Computed values

(2×1)-O phase on Mo(110), with half a monolayer of O in threefold hollow sites, one impact of a neutral 50 eV Ar atom, incident 75° off normal, on a line 1.77 Å from O 1.1 Å above the top and 0.94 Å from O 1.1 Å above the top, slab at 0 K, depth measured down from the highest host atom, negative above it / r2SCAN molecular dynamics (remark: one trajectory, not a mean) / distance of the incident particle from the nearest target atom 25.9 fs into the simulation 2.99 Å / distance of the incident particle from the nearest target atom 30.1 fs into the simulation 2.50 Å / distance of the incident particle from the nearest target atom 60 fs into the simulation 2.60 Å / distance of the incident particle from the nearest target atom 71.3 fs into the simulation 1.84 Å / distance of the incident particle from the nearest target atom 86.7 fs into the simulation 2.60 Å / distance of the incident particle from the nearest target atom 122.5 fs into the simulation 2.93 Å
initially bare Si(100), with buckled dimers (p(2×2)), after adding 13.5 F per nm², one impact of a neutral 25 eV Kr atom, incident along the normal, on a line that passes 0.72 Å from F 1.0 Å above the top and 1.81 Å from Si 0.2 Å below the top, slab at 0 K, depths below the host's highest atom, negative above it / r2SCAN molecular dynamics (remark: one trajectory, not a mean) / distance of the incident particle from the nearest target atom 1.3 fs into the simulation 3.38 Å / distance of the incident particle from the nearest target atom 9.8 fs into the simulation 2.75 Å / distance of the incident particle from the nearest target atom 18.5 fs into the simulation 2.16 Å / distance of the incident particle from the nearest target atom 27.7 fs into the simulation 1.79 Å / distance of the incident particle from the nearest target atom 29.8 fs into the simulation 1.78 Å / distance of the incident particle from the nearest target atom 40.2 fs into the simulation 1.96 Å